{"compound": "Ru", "space_group": "P63/mmc", "system": "Mg-C pair (Mg on Ru's site and interstitial C), 96-site supercell, 2.11 Å apart, sharing 4 host neighbours, C beside 5 Ru", "method": "RPBE on rescaled r2SCAN geometries", "remark": "not checked against measurements; the interaction reaches far, so further shells and periodic images may matter", "E_bind (> 0 attractive, < 0 repulsive) [eV]": 0.289}
{"compound": "molybdenum", "space_group": "Im-3m, #229", "system": "pair of boron and carbon interstitials, supercell, N_sites = 108", "method": "PBEsol on rescaled r2SCAN geometries", "remark": "not checked against measurements; the interaction reaches far, so further shells and periodic images may matter", "binding energy of the lowest-energy configuration found (positive = attractive) [eV]": 0.417}